DFT results

ScAuTe₂ (R3̄m, No. 166) | PBEsol | formation energy from the elements -0.6 eV atom⁻¹
Sc₂SnSe₂S₂ (Cm, No. 8) | r2SCAN+SOC | formation energy from the elements -1.6 eV atom⁻¹
MgCaO2 (Pmmn) | MACE-MPA-0 (machine-learned potential) | formation energy from the elements -2.9 eV atom⁻¹
La₄P₃Se (I4/mmm, No. 139) | LAK | formation energy from the elements -2.0 eV atom⁻¹
Mg2Cd4SeSTe4 (Cm) | optB86b-vdW (remark: doubtful: it includes the strain energy of another functional's geometry) | formation energy from the elements -0.6 eV atom⁻¹
Al₂C (P6₃/mmc, No. 194) | TM | formation energy from the elements 0.0 eV atom⁻¹
Nb2BC (Amm2) | r2SCAN+rVV10 | formation energy from the elements -0.4 eV atom⁻¹
Cu₂AgZn (Pm, No. 6) | r2SCAN | formation energy from the elements 0.0 eV atom⁻¹